With DFT (PBEsol), we obtain for baddeleyite titanium(IV) oxide an electron effective mass of 1.82 electron masses. As measured, TiO2 (anatase, I41/amd) has an electron mass of 1 m_e (single crystal).